First-principles data

PBE gives a BaAlSi(10-13) slab (space group P63/mmc, hexagonal) a surface formation energy of 0.72 J/m².
r²SCAN+rVV10 gives a LaRhGe(001) slab (space group P4/nmm, tetragonal) a surface formation energy of 0.58 J/m².
r²SCAN predicts that a Nd2O2Se(103) slab (space group I4/mmm, tetragonal) has a surface formation energy of 0.82 J/m².
PBE gives a LuGe(111) slab (space group Cmcm, orthorhombic) a surface formation energy of 0.97 J/m².